Computed values

With DFT-PBE, we obtain for HgZnS2 in P2 (+1.2% uniaxial strain along [001]) a direction-averaged hole mass mh (harmonic mean) of 0.813 mₑ.